Calculated properties

According to rigid-ion Morse (force field), MgScAlO4 (magnesium scandium aluminum oxide) (Imma) has an energy relative to the composition-weighted average of MgAl2O4 and MgSc2O4 in their Fd-3m forms of 61.54 meV per atom. At the HSE level, Mg2ScAl3O8 (magnesium scandium aluminum oxide) (R-3m) (remark: doubtful: it includes the strain energy of another functional's geometry) shows an energy relative to the composition-weighted average of MgAl2O4 and MgSc2O4 in their Fd-3m forms of 39.52 meV per atom.